| crystal | symmetry | case | method | (001) out-of-plane strain [%] |
|---|---|---|---|---|
| HfCo<sub>2</sub>Si<sub>2</sub> | I4/mmm | -1.6% biaxial strain parallel to (001) | DFT (PBEsol) | 1.218 |
| Zr4CAs4 | I4/mmm | +4.5% biaxial strain in the (001) plane | DFT (PBEsol) | -5.613 |
| Al<sub>2</sub>Co<sub>2</sub>Ti | I4/mmm | +1% biaxial strain parallel to (001) | DFT (PBE) | -1.532 |
| β-cristobalite SiO<sub>2</sub> | I-42d | -0.5% biaxial strain parallel to (001) | DFT (PBE) | 0.198 |